{"formula": "amorphous SiO2 with 4.1×10¹⁴ OH/cm²", "case": "reaction O-H* + Ru(EtCp)2 → O-Ru(EtCp)* + EtCpH (Ru(EtCp)2 = bis(ethylcyclopentadienyl)ruthenium) at a full inhibitor layer of (dimethylamino)dimethyl(octyl)silane (bound by SiMe2(nOct)(NMe2) + H* → SiC10H23* + C2H7N; 2.8 per nm²), less one molecule per cell,, 1.45 nm² cell, gas at 10 Pa", "xc": "transition-state theory on ωB97M-V//r²SCAN+rVV10", "remark": "not checked against measurements; an unconfirmed saddle; one patch of a glass that a learned potential made; the reference layer relaxed to a lower form; the separated products may be too high; the slab has a lower form; with estimated vibrations", "log10 of the net rate per site in s⁻¹ at 150 °C, ignoring competing reactions": -19.8, "log10 of the net rate per site in s⁻¹ at 250 °C, ignoring competing reactions": -16.6, "log10 of the net rate per site in s⁻¹ at 350 °C, ignoring competing reactions": -14.4}
{"formula": "amorphous HfO2 with 6.7×10¹⁴ OH/cm²", "case": "reaction O-H* + GaCl3 → O-GaCl2* + HCl at a full inhibitor layer of (dimethylamino)trimethylsilane (bound by SiMe3(NMe2) + H* → SiC3H9* + C2H7N; 2.5 per nm²), 1.19 nm² cell, gas at 10 Pa", "xc": "transition-state theory on HSE06-D3(BJ)//r²SCAN+rVV10", "remark": "not checked against measurements; from a constrained structure, not a true saddle; one patch of a glass that a learned potential made; the top may be a constrained point on the way into the layer; with estimated vibrations", "log10 of the net rate per site in s⁻¹ at 150 °C, ignoring competing reactions": -5.7, "log10 of the net rate per site in s⁻¹ at 250 °C, ignoring competing reactions": -2.1, "log10 of the net rate per site in s⁻¹ at 350 °C, ignoring competing reactions": 0.3}